When CuAu-ordered Ga0.5Al0.5N (P-4m2, tetragonal) is calculated with PBEsol on HSE06 bands+SOC, the hole mobility at 300 K (normal to the strained plane) is 55.12 cm²/(V s). In experiments on Ga0.5Al0.5N (alloy, wurtzite, P63mc), the hole mobility is 2.7 cm²/(V s) (film, 2.2e+17 carriers per cm³, p-type, Mg-doped, on AlN/sapphire template).

When ordered In0.5Ga0.5N (R-3m, rhombohedral) ((0001)-plane biaxial strain: -1%) is calculated with PBEsol on HSE06 bands+SOC (remark: doubtful), the hole mobility at 300 K (normal to the strained plane) is 74.39 cm²/(V s).

We ran PBEsol on HSE06 bands+SOC on ordered Sc0.5In0.5N (P3m1, trigonal) ((0001)-plane biaxial strain: -2%) (remark: doubtful) and found that its hole mobility at 300 K (normal to the strained plane) is 0.549 cm²/(V s).

We ran PBEsol on HSE06 bands+SOC on BN (F-43m, cubic) ((001)-plane biaxial strain: -0.5%) (remark: doubtful) and found that its hole mobility at 300 K (normal to the strained plane) is 425.4 cm²/(V s). Experimentally, unstrained BN (cubic, F-43m) has a hole mobility of 500 cm²/(V s) (300 K).